{"formula": "NbTaCN", "sg": "R3m", "case": "neutral O in an interstitial position, 28-atom supercell", "xc": "DFT-PBEsol", "density of states within about 0.4 eV of the Fermi energy [states/eV per atom]": 0.306}
{"formula": "Ta2N", "sg": "P-31m", "case": "neutral O interstitial, 27-atom cell", "xc": "DFT-PBE", "density of states within about 0.4 eV of the Fermi energy [states/eV per atom]": 0.419}
{"formula": "SnPtTe4", "sg": "P2/m", "xc": "DFT (r2SCAN)", "density of states within about 0.4 eV of the Fermi energy [states/eV per atom]": 0.361}
{"formula": "ScMgB₄", "sg": "Pmmm", "case": "neutral Sc-on-Mg antisite defect, 24-atom supercell", "xc": "DFT (LDA)", "density of states within about 0.4 eV of the Fermi energy [states/eV per atom]": 0.233}
{"formula": "Al₃N₂P", "sg": "P3m1", "case": "neutral P-on-Al antisite defect (next to 3 N), 24-atom supercell", "xc": "revPBE", "density of states within about 0.4 eV of the Fermi energy [states/eV per atom]": 0.172}
{"formula": "NbWS₂Te₂", "sg": "P3m1", "xc": "r²SCAN+rVV10+SOC", "remark": "doubtful: the average over energy may be far from the value at the Fermi level itself, and can even change the other way", "density of states within about 0.4 eV of the Fermi energy [states/eV per atom]": 0.427}
{"formula": "Mo₃ZrTe₈", "sg": "Pm", "xc": "DFT (LDA)", "density of states within about 0.4 eV of the Fermi energy [states/eV per atom]": 0.512}
{"formula": "Cu₃InO₂", "sg": "R3̄m", "case": "N on the O site, on 1 of 8 sublattice sites", "xc": "DFT-PBEsol", "density of states within about 0.4 eV of the Fermi energy [states/eV per atom]": 0.181}
{"formula": "C15 Zn₂Zr", "sg": "Fd3̄m", "case": "Nb on the Zr site, on 1 of 8 sublattice sites", "xc": "DFT-PBEsol", "density of states within about 0.4 eV of the Fermi energy [states/eV per atom]": 0.931}
{"formula": "Ba₃Cs", "sg": "Fm3̄m", "xc": "DFT (r2SCAN)", "density of states within about 0.4 eV of the Fermi energy [states/eV per atom]": 1.659, "VRH shear modulus G [GPa]": 2.61, "modulus of elasticity (Hill average) [GPa]": 6.80, "ν_VRH": 0.304}
{"formula": "Mg2ZnSi2GeP6", "sg": "Cm", "xc": "DFT (r2SCAN)", "remark": "doubtful: the average over energy may be far from the value at the Fermi level itself, and can even change the other way", "density of states within about 0.4 eV of the Fermi energy [states/eV per atom]": 0.171}
{"formula": "NbVSe₂S₂", "sg": "P3m1", "xc": "vdW-DF-cx", "density of states within about 0.4 eV of the Fermi energy [states/eV per atom]": 0.603, "electron spin polarization in an energy window around EF [%]": 14.87, "highest spin moment of any atom [μ_B]": 0.806}
{"formula": "L12 Au₃Ag", "case": "Pd on the Ag site, on 1 of 8 sublattice sites", "xc": "DFT (LDA)", "density of states within about 0.4 eV of the Fermi energy [states/eV per atom]": 0.280}
{"formula": "TaNb₂TiC₄", "sg": "P2/m", "case": "neutral Ti-site vacancy, 32-atom supercell", "xc": "r²SCAN+D3(BJ)-ATM+SOC", "density of states within about 0.4 eV of the Fermi energy [states/eV per atom]": 0.271}
{"formula": "PbAl₂Mn₂Ge", "sg": "P4mm", "xc": "LAK", "density of states within about 0.4 eV of the Fermi energy [states/eV per atom]": 0.427, "electron spin polarization in an energy window around EF [%]": -16.85, "highest spin moment of any atom [μ_B]": 2.997}
{"formula": "Sn₂S₃Te", "sg": "P3m1", "case": "neutral S-site vacancy (site 1 of 3), 24-atom supercell", "xc": "DFT (LDA)", "density of states within about 0.4 eV of the Fermi energy [states/eV per atom]": 0.287}